Calculated properties

TiNbRh₅Cu₂Al₅ in P4mm, #99
functional: SevenNet-0 (machine-learned potential)
elastic stiffness c44: 37.68 GPa
highest phonon frequency at q = 0 for the cell used in the calculation: 336.6 cm-1
formation energy referenced to the P4mm phases of Ti₂Rh₅Cu₂Al₅ and Nb₂Rh₅Cu₂Al₅: -0.904 meV atom⁻¹

Pd₂Pt₂SiGe₃ in I4mm, #107
functional: DFT-r2SCAN
DOS within ~0.4 eV of E_F: 0.207 states/eV per atom
formation energy referenced to the I4mm phases of Pd₄SiGe₃ and Pt₄SiGe₃: 4.178 meV atom⁻¹

InAs in P3m1, #156, neutral vacant In site, 36-atom supercell, As-rich conditions
functional: DFT (LDA)
remark: doubtful: it includes the strain energy of another functional's geometry
formation energy: 3.18 eV

YScV₂Si₄S₄ in I4mm, #107
functional: DFT-r2SCAN
DOS within ~0.4 eV of E_F: 0.402 states/eV per atom

TaWMoAs₃ in Pm, #6
functional: DFT (LDA)
cell volume per atom: 16.1 Å3/atom

RbAgF₃ in I4/mcm, #140
functional: DFT-PBEsol
DOS within ~0.4 eV of E_F: 0.255 states/eV per atom

In₃AsSb₂ in Cm, #8, ε_biaxial = +2.25%, strain plane (001)
functional: DFT-PBEsol
cell parameter a: 7.725 angstrom
cell parameter along the b axis: 13.84 angstrom
length of lattice vector c: 4.615 angstrom

GaAl₄As₃Sb₂ in R3m, #160
functional: MACE-MPA-0 (machine-learned potential)
elastic stiffness c44: 24.53 GPa

MgCd₂Zn₃O₆ in Cm, #8, Sn substitutional on Cd (site 2 of 2), on 1 of 6 sublattice sites
functional: DFT-r2SCAN
energy of substitution: 0.16 eV

PtCo₂Si₆ in Immm, #71
functional: DFT-PBE
DOS within ~0.4 eV of E_F: 0.273 states/eV per atom

Y₂ScInN₄ in R-3m, #166, neutral vacant Sc site, 32-atom supercell
functional: DFT-PBE
remark: doubtful: the moment doesn't fit the electron count, so bands are partly filled on this k-mesh
net spin magnetisation per cell: 1.931 μ_B
largest atomic spin magnetic moment: 0.179 μ_B

Sn₂S₃Se in Imm2, #44, P substitutional on S (site 3 of 3), on 1 of 12 sublattice sites
functional: HSE06@PBE
calculated widest band gap in the vicinity of the Fermi level: 0.721 eV
calculated energy separation between the highest filled and lowest empty states: 0.721 eV
net spin magnetisation per cell: 1 μ_B
largest atomic spin magnetic moment: 0.244 μ_B

GaAlP2 in P3m1, Hg substituting for Al (site 2 of 3), 1 in 9
functional: DFT-r2SCAN
cell parameter a: 3.878 angstrom
length of lattice vector c: 18.99 angstrom
⟨d⟩ from the doped site to its 4 NNs: 2.517 angstrom
relative change in mean atomic volume: 1.003 %

zinc-blende GaSb in F-43m
functional: DFT (LDA)
G_VRH: 32.47 GPa
aggregate Young's modulus Y (VRH): 81.42 GPa
elastic stiffness c11: 85.58 GPa
elastic stiffness c12: 39.93 GPa
elastic stiffness c44: 41.11 GPa
ν_VRH: 0.254
lab value: shear modulus = 35.4 GPa (zincblende, isotropic polycrystal average), Young's modulus = 85 GPa (polycrystal, 298 K), C11 = 90.89 GPa (zinc blende), C12 = 40.27 GPa (zinc blende, 300 K), C44 = 44.8 GPa (302 K, ultrasonic pulse-echo), Poisson's ratio = 0.3 (sphalerite)

Sr2MoRuO6 in I4/m
functional: MACE-MPA-0 (machine-learned potential)
frequency of the lowest Γ-point optical mode (negative values denote imaginary frequencies): -42.32 cm-1

Ti4S4TeSe3, sheet
functional: CHGNet 0.3.0 (machine-learned potential)
remark: doubtful: the cell and its end members may not have kept one structure
E_mix (reference: TiSSe and TiSTe sheets of the same type): -2.715 meV atom⁻¹